* orthorhombic FeOBr (Pca21): r2SCAN+U+rVV10 density 3.86 g/cm³, energy above competing phases 96 meV/atom
* trigonal PtTiTe4 (P-3m1): r²SCAN density 7.45 g/cm³, cohesive energy 3.86 eV/atom, states at Fermi level 0.309 per eV per atom
* hexagonal TiWFe3Be (P63mc): r²SCAN density 9.39 g/cm³, energy above competing phases 111 meV/atom, cohesive energy 5.15 eV/atom, states at Fermi level 0.75 per eV per atom
* BiMnRhSe4 (Imma): r2SCAN+rVV10 density 6.71 g/cm³, energy above competing phases 145 meV/atom, cohesive energy 3.70 eV/atom, states at Fermi level 0.07 per eV per atom
* orthorhombic Y3CuTe5 (Cmcm): r²SCAN density 5.43 g/cm³, energy above competing phases 33 meV/atom, cohesive energy 4.46 eV/atom
* InVO4 (I41/amd): r²SCAN density 5.20 g/cm³, energy above competing phases 61 meV/atom, cohesive energy 5.29 eV/atom [measured: InVO4 (phase not stated): density 4.61 g/cm³ (crystalline phase)]
* Zr2TaSe (P4/nmm): r²SCAN density 8.58 g/cm³, energy above competing phases 97 meV/atom, cohesive energy 6.16 eV/atom, states at Fermi level 0.69 per eV per atom
* cubic Cr3Pt (Pm-3n): r²SCAN density 10.45 g/cm³, energy above competing phases 93 meV/atom, cohesive energy 4.18 eV/atom, states at Fermi level 0.59 per eV per atom
* ZnSnS (Pmm2), no spin: r2SCAN+rVV10 density 5.48 g/cm³, cohesive energy 3.26 eV/atom, states at Fermi level 0.191 per eV per atom
* monoclinic Ru2Pd3Sb5 (P21/m): r2SCAN+rVV10 density 9.74 g/cm³, energy above competing phases 35 meV/atom, cohesive energy 4.40 eV/atom, states at Fermi level 0.46 per eV per atom
* ScSi3 (Cmcm): r²SCAN density 3.22 g/cm³, energy above competing phases 113 meV/atom, cohesive energy 4.83 eV/atom, states at Fermi level 0.30 per eV per atom
* trigonal Fe3Ge2Te6 (P-31c): r²SCAN density 6.04 g/cm³, cohesive energy 3.21 eV/atom, states at Fermi level 0.054 per eV per atom
* Tl2PoTe3 (C2/m): r²SCAN density 7.65 g/cm³, energy above competing phases -6 meV/atom, cohesive energy 2.40 eV/atom
* orthorhombic K2BaTe2 (Cmc21): r2SCAN+rVV10 density 3.98 g/cm³, energy above competing phases 38 meV/atom, cohesive energy 3.35 eV/atom
* monoclinic CoZnPF (P21/c): r2SCAN+rVV10 density 6.07 g/cm³, energy above competing phases 52 meV/atom, cohesive energy 3.97 eV/atom, states at Fermi level 0.19 per eV per atom
* MgVMo3N6 (P6322): GGA-PBEsol density 6.86 g/cm³, energy above competing phases 38 meV/atom, states at Fermi level 0.45 per eV per atom
* PdTl6Te2 (Fm-3m): r2SCAN+rVV10 density 9.83 g/cm³, energy above competing phases 73 meV/atom, cohesive energy 2.83 eV/atom, states at Fermi level 0.24 per eV per atom
* hexagonal ZrRuP2 (P63/mmc): r2SCAN+rVV10 density 6.57 g/cm³, energy above competing phases 263 meV/atom, cohesive energy 5.80 eV/atom, states at Fermi level 0.66 per eV per atom
* Ag2BiGeO5 (P-1): r2SCAN+rVV10 density 7.73 g/cm³, energy above competing phases 101 meV/atom, cohesive energy 4.02 eV/atom
* SrSn2As2 (R-3m): GGA-PBEsol density 5.82 g/cm³, energy above competing phases -46 meV/atom, states at Fermi level 0.05 per eV per atom
* monoclinic WO3(NO)(NO3) (Cm): r2SCAN+rVV10 density 3.96 g/cm³, energy above competing phases 164 meV/atom, cohesive energy 4.70 eV/atom
* SrFeSi2O6 (P-1): r2SCAN+U density 3.90 g/cm³, energy above competing phases 50 meV/atom
* monoclinic Ba2Fe3IrAs4 (P2): r²SCAN density 7.31 g/cm³, cohesive energy 4.32 eV/atom, states at Fermi level 0.523 per eV per atom
* monoclinic RuIr2O7 (Cc): r2SCAN+rVV10 density 9.47 g/cm³, energy above competing phases 30 meV/atom, cohesive energy 5.13 eV/atom, states at Fermi level 0.44 per eV per atom